oxygen-deficient Sc-doped rutile TiO2 (2 Ti-site Sc and 1 O vacancy in 8 f.u.), most stable configuration found, (101)-oriented film coherently strained on IrO2, P1 symmetry, axes of the ideal rutile cell, monodomain, 0 K, fixed strain by PBEsol (remark: the same calculation in r2SCAN+rVV10 missed its lab check; r2SCAN+rVV10 missed a lab check of how strain shifts anatase's soft mode; undoped rutile TiO2 comes out much too soft) => induced out-of-plane polarisation at a field of 1 MV/cm, in the softer sense 3.90 μC/cm², out-of-plane energy storage density at 1 MV/cm (softer polarity) 1.95 J/cm³
perovskite SrTiO3 with 1 Sr replaced by Ba in a supercell of 4 formula units, (001) film at -3% biaxial strain, space group Cmm2, pseudocubic axes a ≤ b, single domain at 0 K and fixed strain by LDA (remark: the same calculation in r2SCAN+rVV10 missed its lab check; for one orientation of the dopants; the cell is polar, so this may be a frozen ferroelectric's response; r2SCAN+rVV10 missed a lab check of how strain shifts anatase's soft mode; omits the quantum motion that keeps real SrTiO3 non-polar) => induced out-of-plane polarisation at a field of 1 MV/cm, in the softer sense 3.55 μC/cm², out-of-plane energy storage density at 1 MV/cm (softer polarity) 1.82 J/cm³
perovskite modification of SrTiO3, (111) film clamped to the lattice of BaSnO3, space group Cc, pseudocubic axes a ≤ b ≤ c, single domain at 0 K and fixed strain by PBEsol (remark: the same calculation in r2SCAN+rVV10 missed its lab check; the cell is polar, so this may be a frozen ferroelectric's response; r2SCAN+rVV10 missed a lab check of how strain shifts anatase's soft mode; omits the quantum motion that keeps real SrTiO3 non-polar) => induced out-of-plane polarisation at a field of 1 MV/cm, in the softer sense 2.85 μC/cm², out-of-plane energy storage density at 1 MV/cm (softer polarity) 1.43 J/cm³
perovskite SrTiO3 with 1 Zr for Ti in 4 formula units, (110) film at 0% biaxial strain, space group P1, pseudocubic axes a ≤ b, single domain at 0 K and fixed strain by PBEsol (remark: the same calculation in r2SCAN+rVV10 missed its lab check; for one orientation of the dopants; seems to include a switch that may be irreversible; the cell is polar, so this may be a frozen ferroelectric's response; r2SCAN+rVV10 missed a lab check of how strain shifts anatase's soft mode; omits the quantum motion that keeps real SrTiO3 non-polar) => induced out-of-plane polarisation at a field of 1 MV/cm, in the softer sense 38.27 μC/cm², out-of-plane energy storage density at 1 MV/cm (softer polarity) 10.41 J/cm³
rutile-structured TiO2 with Ti-site Ge substitution (1 in 8 f.u.), (110) layer locked in plane to the RuO2 lattice, single-domain monoclinic Cm, parent rutile cell with b ≥ a, all lattice vectors held fixed, 0 K by LDA (remark: the same calculation in r2SCAN+rVV10 missed its lab check; for one orientation of the dopants; the cell is polar, so this may be a frozen ferroelectric's response; r2SCAN+rVV10 missed a lab check of how strain shifts anatase's soft mode; undoped rutile TiO2 comes out much too soft) => induced out-of-plane polarisation at a field of 1 MV/cm, in the softer sense 12.86 μC/cm², out-of-plane energy storage density at 1 MV/cm (softer polarity) 5.38 J/cm³
perovskite SrTiO3 with 1 Ti replaced by Zr in a supercell of 4 formula units, film: (001), lattice clamped to: SrRuO3, space group: P4, axes: pseudocubic a ≤ b, single domain, 0 K, fixed strain by r²SCAN+rVV10 with PBEsol's Born charges and ε∞ (remark: this method missed its lab check; functionals give different space groups; for one orientation of the dopants; the cell is polar, so this may be a frozen ferroelectric's response; r2SCAN+rVV10 missed a lab check of how strain shifts anatase's soft mode; omits the quantum motion that keeps real SrTiO3 non-polar) => induced out-of-plane polarisation at a field of 1 MV/cm, in the softer sense 3.88 μC/cm², out-of-plane energy storage density at 1 MV/cm (softer polarity) 1.98 J/cm³
perovskite BaTiO3, (001) film at -1% biaxial strain, space group Cm, pseudocubic axes a ≤ b, single domain at 0 K and fixed strain by PBEsol (remark: the same calculation in r2SCAN+rVV10 missed its lab check; functionals give different space groups; the cell is polar, so this may be a frozen ferroelectric's response; r2SCAN+rVV10 missed a lab check of how strain shifts anatase's soft mode) => induced out-of-plane polarisation at a field of 1 MV/cm, in the softer sense 2.92 μC/cm², out-of-plane energy storage density at 1 MV/cm (softer polarity) 1.50 J/cm³
perovskite SrTiO3 with 1 Ti replaced by Zr in a supercell of 4 formula units, film: (001), lattice clamped to: SrVO3, space group: P4, axes: pseudocubic a ≤ b, single domain, 0 K, fixed strain by PBEsol (remark: the same calculation in r2SCAN+rVV10 missed its lab check; for one orientation of the dopants; the cell is polar, so this may be a frozen ferroelectric's response; r2SCAN+rVV10 missed a lab check of how strain shifts anatase's soft mode; omits the quantum motion that keeps real SrTiO3 non-polar) => induced out-of-plane polarisation at a field of 1 MV/cm, in the softer sense 4.06 μC/cm², out-of-plane energy storage density at 1 MV/cm (softer polarity) 2.05 J/cm³
anatase-phase TiO2 in which tin replaces 1 of the titanium atoms in 8 formula units, (101) film at +2% biaxial strain, space group Cm, the ideal anatase cell's axes, single domain at 0 K and fixed strain by PBEsol (remark: the same calculation in r2SCAN+rVV10 missed its lab check; r2SCAN+rVV10 missed a lab check of how strain shifts anatase's soft mode) => induced out-of-plane polarisation at a field of 1 MV/cm, in the softer sense 4.02 μC/cm², out-of-plane energy storage density at 1 MV/cm (softer polarity) 2.00 J/cm³
rutile-structured TiO2 with Ti-site Sn substitution (1 in 8 f.u.), (110) film clamped to the lattice of IrO2, space group P1, the ideal rutile cell's axes a ≤ b, single domain at 0 K and fixed strain by PBEsol (remark: the same calculation in r2SCAN+rVV10 missed its lab check; seems to include a switch that may be irreversible; the cell is polar, so this may be a frozen ferroelectric's response; r2SCAN+rVV10 missed a lab check of how strain shifts anatase's soft mode; undoped rutile TiO2 comes out much too soft) => induced out-of-plane polarisation at a field of 1 MV/cm, in the softer sense 33.95 μC/cm², out-of-plane energy storage density at 1 MV/cm (softer polarity) 13.88 J/cm³
rutile-phase TiO2, (101) film strained 50% of the way to the lattice of SnO2, space group P1, the ideal rutile cell's axes, single domain at 0 K and fixed strain by PBEsol (remark: the same calculation in r2SCAN+rVV10 missed its lab check; seems to include a switch that may be irreversible; r2SCAN+rVV10 missed a lab check of how strain shifts anatase's soft mode; undoped rutile TiO2 comes out much too soft) => induced out-of-plane polarisation at a field of 1 MV/cm, in the softer sense 37.46 μC/cm², out-of-plane energy storage density at 1 MV/cm (softer polarity) 14.35 J/cm³
oxygen-deficient Al-doped rutile TiO2 (2 Ti-site Al and 1 O vacancy in 16 f.u.), lowest arrangement found, (100) film at -2% biaxial strain, space group Cm, the ideal rutile cell's axes, single domain at 0 K and fixed strain by LDA (remark: the same calculation in r2SCAN+rVV10 missed its lab check; the rutile cell can't hold a distortion that may lower it; r2SCAN+rVV10 missed a lab check of how strain shifts anatase's soft mode; undoped rutile TiO2 comes out much too soft) => induced out-of-plane polarisation at a field of 1 MV/cm, in the softer sense 6.14 μC/cm², out-of-plane energy storage density at 1 MV/cm (softer polarity) 3.02 J/cm³
perovskite-phase SrTiO3 with La occupying 1 of the Sr sites and Al occupying 1 of the Ti sites in 4 formula units, single-domain (001) film at 0 K, biaxial strain of -1%, lowest-energy atomic arrangement found, space group P2, pseudocubic basis with a ≤ b, constant-strain values by PBEsol (remark: the same calculation in r2SCAN+rVV10 missed its lab check; for one orientation of the dopants; r2SCAN+rVV10 missed a lab check of how strain shifts anatase's soft mode; omits the quantum motion that keeps real SrTiO3 non-polar) => induced out-of-plane polarisation at a field of 1 MV/cm, in the softer sense 6.28 μC/cm², out-of-plane energy storage density at 1 MV/cm (softer polarity) 3.06 J/cm³
anatase-phase TiO2 in which zirconium replaces 1 of the titanium atoms in 8 formula units, (101) film at -2% biaxial strain, space group Cm, the ideal anatase cell's axes, single domain at 0 K and fixed strain by r²SCAN+rVV10 with PBEsol's Born charges and ε∞ (remark: this method missed its lab check; the cell is polar, so this may be a frozen ferroelectric's response; r2SCAN+rVV10 missed a lab check of how strain shifts anatase's soft mode) => induced out-of-plane polarisation at a field of 1 MV/cm, in the softer sense 6.56 μC/cm², out-of-plane energy storage density at 1 MV/cm (softer polarity) 3.46 J/cm³
oxygen-deficient Al-doped rutile TiO2 (2 Ti-site Al and 1 O vacancy in 16 f.u.), most stable configuration found, (101)-oriented film coherently strained on RuO2, P1 symmetry, axes of the ideal rutile cell, monodomain, 0 K, fixed strain by PBEsol (remark: the same calculation in r2SCAN+rVV10 missed its lab check; the rutile cell can't hold a distortion that may lower it; for one orientation of the dopants; seems to include a switch that may be irreversible; the cell is polar, so this may be a frozen ferroelectric's response; r2SCAN+rVV10 missed a lab check of how strain shifts anatase's soft mode; undoped rutile TiO2 comes out much too soft) => induced out-of-plane polarisation at a field of 1 MV/cm, in the softer sense 24.70 μC/cm², out-of-plane energy storage density at 1 MV/cm (softer polarity) 5.78 J/cm³
oxygen-deficient Al-doped rutile TiO2 (2 Ti-site Al and 1 O vacancy in 8 f.u.), most stable configuration found, (101)-oriented film coherently strained on IrO2, P1 symmetry, axes of the ideal rutile cell, monodomain, 0 K, fixed strain by r²SCAN+rVV10 with PBEsol's Born charges and ε∞ (remark: this method missed its lab check; r2SCAN+rVV10 missed a lab check of how strain shifts anatase's soft mode; undoped rutile TiO2 comes out much too soft) => induced out-of-plane polarisation at a field of 1 MV/cm, in the softer sense 5.30 μC/cm², out-of-plane energy storage density at 1 MV/cm (softer polarity) 2.63 J/cm³
perovskite SrTiO3 with 1 Ti replaced by Hf in a supercell of 4 formula units, (111) film at -2% biaxial strain, space group P1, pseudocubic axes a ≤ b ≤ c, single domain at 0 K and fixed strain by r²SCAN+rVV10 with PBEsol's Born charges and ε∞ (remark: this method missed its lab check; for one orientation of the dopants; seems to include a switch that may be irreversible; the cell is polar, so this may be a frozen ferroelectric's response; r2SCAN+rVV10 missed a lab check of how strain shifts anatase's soft mode; omits the quantum motion that keeps real SrTiO3 non-polar) => induced out-of-plane polarisation at a field of 1 MV/cm, in the softer sense 24.09 μC/cm², out-of-plane energy storage density at 1 MV/cm (softer polarity) 3.66 J/cm³
rutile TiO2 with 1 Al for Ti and 1 Ta for Ti in 8 formula units, lowest arrangement found, (101) film clamped to the lattice of IrO2, space group P1, the ideal rutile cell's axes, single domain at 0 K and fixed strain by LDA (remark: the same calculation in r2SCAN+rVV10 missed its lab check; for one orientation of the dopants; r2SCAN+rVV10 missed a lab check of how strain shifts anatase's soft mode; undoped rutile TiO2 comes out much too soft) => induced out-of-plane polarisation at a field of 1 MV/cm, in the softer sense 9.50 μC/cm², out-of-plane energy storage density at 1 MV/cm (softer polarity) 4.82 J/cm³
oxygen-deficient Y-doped rutile TiO2 (2 Ti-site Y and 1 O vacancy in 8 f.u.), most stable configuration found, (101)-oriented film coherently strained on IrO2, P1 symmetry, axes of the ideal rutile cell, monodomain, 0 K, fixed strain by LDA (remark: the same calculation in r2SCAN+rVV10 missed its lab check; the rutile cell is partly reconstructed; the cell is polar, so this may be a frozen ferroelectric's response; r2SCAN+rVV10 missed a lab check of how strain shifts anatase's soft mode; undoped rutile TiO2 comes out much too soft) => induced out-of-plane polarisation at a field of 1 MV/cm, in the softer sense 3.84 μC/cm², out-of-plane energy storage density at 1 MV/cm (softer polarity) 1.92 J/cm³
oxygen-deficient Al-doped rutile TiO2 (2 Ti-site Al and 1 O vacancy in 16 f.u.), most stable configuration found, (101)-oriented film coherently strained on MoO2, P1 symmetry, axes of the ideal rutile cell, monodomain, 0 K, fixed strain by PBEsol (remark: the same calculation in r2SCAN+rVV10 missed its lab check; the rutile cell can't hold a distortion that may lower it; for one orientation of the dopants; seems to include a switch that may be irreversible; the cell is polar, so this may be a frozen ferroelectric's response; r2SCAN+rVV10 missed a lab check of how strain shifts anatase's soft mode; undoped rutile TiO2 comes out much too soft) => induced out-of-plane polarisation at a field of 1 MV/cm, in the softer sense 21.00 μC/cm², out-of-plane energy storage density at 1 MV/cm (softer polarity) 7.48 J/cm³